DFT results

crystal; symmetry; case; theory; volume [Å³ per atom]
BeMgSn2Sb4; I-42m; -; DFT (PBEsol); 30.8
CdLiNaO2; P3m1; -1.5% biaxial strain in the (11-20) plane; r2SCAN+D4; 12.0